Computed values

Within r2SCAN, Co2BaN2 (space group I4/mcm) is found to have a reflection dip wavelength λ_dip of 460 nm and a R at the reflectance dip of 41 %.